DFT results

Q: What does r2SCAN on HSE06 geometries give for the H_i–H_i pair in 4H-silicon carbide (4H polytype, charge -1, spin 1/2, about C1 symmetry, nucleus: C with 4 Si at 1.88 to 1.95 Å and 1 H at 2.10 Å, 2.1 Å from the atom with the most spin) (remark: this charge is never the stable one)?
A: The net spin within the atom's Voronoi cell is 0.038 electrons.

Q: What does HSE06 hybrid DFT give for Ni_Hf in monoclinic hafnium oxide (space group P2_1/c) (charge -2, spin 1, about C1 symmetry, nucleus: Ni with 4 O at 1.97 to 2.20 Å, part of the defect and with the most spin)?
A: The net spin within the atom's Voronoi cell is 1.766 electrons, the atomic s spin population ρs (PAW sphere) is 0.003 electrons, the spin-up minus spin-down p occupation in the atom's PAW sphere is 0.004 electrons and the d-projected spin magnetization within the atom's PAW sphere is 1.736 electrons.

Task: estimate the DD-PBE0 on HSE06 geometries result for N_Si in β-silicon nitride (charge +2, spin 1/2, about Cs symmetry, nucleus: Si with 4 N at 1.73 to 1.76 Å, 3.34 Å from the atom with the most spin, mean of 2 alike).
Answer: net spin within the atom's Voronoi cell 0.000 electrons

Task: estimate the PBEsol on HSE06 geometries result for Hf on Si's site next to interstitial O in alpha-quartz SiO2 (space group P3221) (charge -1, spin 1/2, about C1 symmetry, nucleus: Hf with 5 O at 1.94 to 2.05 Å, part of the defect, 2.04 Å from the atom with the most spin).
Answer: net spin within the atom's Voronoi cell -0.011 electrons

Task: estimate the r2SCAN on HSE06 geometries result for V_Si in diamond cubic silicon (space group Fd-3m) (charge +1, spin 1/2, about D2d symmetry, nucleus: Si with 4 Si at 2.35 to 2.37 Å, 5.96 Å from the atom with the most spin, mean of 8 alike) (remark: the ground state is unsure; may not be the lowest state of this charge; not fully relaxed; not the lowest state that a search found).
Answer: net spin within the atom's Voronoi cell 0.008 electrons

Q: What does r2SCAN on HSE06 geometries give for the C_O–N_O pair in alpha-alumina (space group R-3c) (charge +2, spin 1/2, about C1 symmetry, nucleus: C with 1 N at 1.41 Å, 1 O at 1.49 Å and 3 Al at 2.14 to 2.26 Å, part of the defect and with the most spin)?
A: The net spin within the atom's Voronoi cell is 0.546 electrons.

Q: What does DD-PBE0 on HSE06 geometries give for the Si_Zn–V_Zn pair in wurtzite zinc oxide (space group P6_3mc) (charge +2, spin 1, about Cs symmetry, nucleus: Si with 4 O at 1.62 to 1.68 Å, part of the defect, 4.85 Å from the atom with the most spin)?
A: The net spin within the atom's Voronoi cell is 0.000 electrons.